Formula & System & Method & Remark & Bader charge of Ta (ground state) [e] & Bader charge of Ta (with the core hole, counting its charge) [e] \\
\hline
clean Ta(110) & surface Ta atom (bonded to 2 H and 10 Ta, and to P of the adsorbate; 0.2 Å above the adsorbate-free surface's top heavy atom) beside reacted PH3 (split into P (on Ta) and 3 × H (on Ta)), coverage 0.81 per nm² & r2SCAN on r2SCAN+rVV10 geometries & other products may be lower & 0.48 & -0.20 \\